Simulation summary

| crystal | symmetry | case | method | remark | result |
|---|---|---|---|---|---|
| TiS | P63/mmc | -2.4% biaxial strain in the (10-10) plane, other dimensions held | DFT-LDA | - | avg. Fermi velocity v_F 2.990 10⁵ m/s; elastic strain energy 21.72 meV atom⁻¹; average in-plane stress (tensile positive) -11.10 GPa |
| Heusler YAu2In | - | - | r2SCAN meta-GGA | doubtful | avg. Fermi velocity v_F 8.757 10⁵ m/s |
| cubic PdAg | #221 | - | HSE06 hybrid DFT | - | avg. Fermi velocity v_F 12.87 10⁵ m/s |
| trigonal MgCuInSn | #156 | - | r2SCAN meta-GGA | doubtful | avg. Fermi velocity v_F 9.455 10⁵ m/s |
| tetragonal ZnAgCu | #107 | - | HSE06 hybrid DFT | doubtful | avg. Fermi velocity v_F 13.39 10⁵ m/s |
| orthorhombic MgZr3 | #25 | - | MS1 | - | avg. Fermi velocity v_F 1.990 10⁵ m/s |
| tetragonal PtZn2Ga | #123 | - | DFT (PBEsol) | doubtful | avg. Fermi velocity v_F 9.744 10⁵ m/s |
| orthorhombic W2RuCu | #65 | lattice parameters set to W2RuPt values | r2SCAN meta-GGA | doubtful | avg. Fermi velocity v_F 4.682 10⁵ m/s |
| BeZn2 | I4/mmm | - | r2SCAN meta-GGA | doubtful | avg. Fermi velocity v_F 11.29 10⁵ m/s |
| LaIn2Al | P4/mmm | - | optB88-vdW | doubtful | avg. Fermi velocity v_F 6.477 10⁵ m/s |
| L12 CrPt3 | #221 | - | v2-sregTM | doubtful | avg. Fermi velocity v_F 2.889 10⁵ m/s |
| tetragonal MgTi2Zr | #99 | - | DFT (PBEsol) | doubtful | avg. Fermi velocity v_F 2.193 10⁵ m/s |
| Ir3Li | P4/mmm | on the lattice of Ir3Zn | MN12-SX | - | avg. Fermi velocity v_F 6.092 10⁵ m/s |
| tetragonal CaZnLaAg | #99 | - | DFT (PBEsol) | doubtful | avg. Fermi velocity v_F 3.350 10⁵ m/s |
| tetragonal MoNiCu2 | #99 | - | DFT (PBEsol) | - | avg. Fermi velocity v_F 3.625 10⁵ m/s; VRH shear modulus G 86.84 GPa; polycrystalline Young's modulus (Hill) 228.7 GPa; C11 352.3 GPa; C12 120.6 GPa; C13 168.2 GPa |
| tetragonal SrPb2Bi | #123 | - | r2SCAN meta-GGA | - | avg. Fermi velocity v_F 6.353 10⁵ m/s |
| tetragonal TiZn2Sb | #123 | - | DFT (PBEsol) | doubtful | avg. Fermi velocity v_F 4.445 10⁵ m/s |
| ZnYGaSn | Pmmm | - | HSE06 hybrid DFT | doubtful | avg. Fermi velocity v_F 7.044 10⁵ m/s |
| tetragonal CaYIr2 | #123 | - | BLYP | doubtful | avg. Fermi velocity v_F 6.410 10⁵ m/s |
| tetragonal VAu | #129 | - | DFT (PBEsol) | doubtful | avg. Fermi velocity v_F 2.361 10⁵ m/s |
| trigonal MgZr | #164 | - | TM | doubtful | avg. Fermi velocity v_F 3.116 10⁵ m/s |
| cubic MgGa3 | #221 | - | HSE06 hybrid DFT | doubtful | avg. Fermi velocity v_F 13.27 10⁵ m/s |
| cubic ordered Ba0.75Ca0.25 | #225 | - | r2SCAN meta-GGA | doubtful | avg. Fermi velocity v_F 2.025 10⁵ m/s |
| cubic Ti3Sn | #221 | - | vdW-DF3-opt1 | doubtful | avg. Fermi velocity v_F 1.914 10⁵ m/s |